## ordered YSc₀.₅Ga₀.₅N₂ (R3m, #160), cadmium atom occupying a gallium lattice site, 1 out of 4
PBEsol results
a: 3.316 angstrom
lattice parameter c: 31.49 angstrom
mean dopant-site bond length (CN = 6): 2.347 angstrom
per-atom volume change ΔV/V0: 1.921 %

## ordered Sn₀.₁₂₅Ge₀.₆₂₅Si₀.₂₅ (Cm, #8), indium atom occupying a germanium lattice site (site 2 of 3), doped with 5% indium
PBE results
a: 8.216 angstrom
lattice parameter b: 8.250 angstrom
lattice parameter c: 7.099 angstrom
mean dopant-site bond length (CN = 4): 2.648 angstrom
per-atom volume change ΔV/V0: 1.328 %